Simulation summary

Calculations on the gas-phase dissociative ionization e⁻ + NHBr → NH + Br⁺ + 2 e⁻ with ωB97M-V//ωB97X-D3(BJ) (remark: not checked against measurements) yield a thermochemical threshold at 0 K of 13.80 eV.
Calculations on H replacing O (H_O) in α-Al2O3 (R-3c, no. 167) with r²SCAN (remark: this charge state isn't settled; may be far off, from a poor partition) yield a Q_Bader(H), q = -2 of -1.02 e.
Calculations on gaseous SnCl3(acac) (name: (acetylacetonato)trichlorotin) with r²SCAN-D4//ωB97X-D3(BJ) (remark: not checked against measurements) yield an ionisation energy (vertical) of 9.27 eV, an ionization energy (adiabatic) of 8.89 eV, a vertical EA of 1.04 eV, an adiabatic electron affinity Eea of 2.10 eV and an E(neutral) − E(anion) at the anion's equilibrium geometry of 3.23 eV.
With RPBE, we obtain for a junction of two fcc Cu(111) electrodes with 7.5 Si atoms per nm² between them (layers listed bottom-up, with close-packed rows aligned and the two leads in twin orientation) (remark: the same calculation in r2SCAN missed its lab check; an idealized interface; the parted faces rebuild; a lower structure may exist) a work of separation along the weakest cleavage plane of 1.80 J m⁻².
With transition-state theory on rev-vdW-DF2//r²SCAN+rVV10, we obtain for bis(tert-butylimido)bis(dimethylamido)molybdenum adsorbed on amorphous SiO2 with 4.1 OH/nm² (cell footprint 1.45 nm²) (remark: not checked against measurements; one patch of a glass that a learned potential made; the slab has a lower form) an Ea(molecular desorption, 250 °C) in the Arrhenius rate law of 1.15 eV, a base-10 logarithm of the rate constant for desorption of the intact molecule in s⁻¹ at 150 °C of 7.5, a base-10 logarithm of the rate constant for desorption of the intact molecule in s⁻¹ at 250 °C of 10.1, a base-10 logarithm of the rate constant for desorption of the intact molecule in s⁻¹ at 350 °C of 11.9 and a base-10 logarithm of the rate constant for desorption of the intact molecule in s⁻¹ at 450 °C of 13.1.
With ωB97M-V/SMD//B3LYP-D4, we obtain for the reaction in which water, assisted by HF, cleaves the B–F bond of [B(OH)F2-F]⁻ in aqueous solution (1 M etchant, +3 explicit H2O, dissociative route) (remark: this method missed its lab check; no saddle was found, so a constrained structure stands in for it) a relative electronic energy of TS2 (B–O bond forming, separated reactants = 0) of 33.6 kJ/mol.
Calculations on a Ga atom (bonded to 4 O; 3.28 Å from the defect) at interstitial H (charge +1; as a hydroxyl; nearest metals In at 2.6 Å, Zn at 2.7 Å, Zn at 2.7 Å, Zn at 2.7 Å and Ga at 3.3 Å) in amorphous InGaZnO4 of low density (5.24 g/cm³) with HSE06 on r²SCAN geometries (remark: such values missed their lab check; a learned potential made the glass; the sign means little, as η is near 1) yield a nuclear quadrupole coupling constant C_Q of ⁷¹Ga of 8.3 MHz.
Calculations on adsorbed NH3 on Rh(111) with RPBE//rev-vdW-DF2 (remark: the same calculation in rev-vdW-DF2 missed its lab check) yield an adsorption energy E_ads (negative = bound) of -0.59 eV.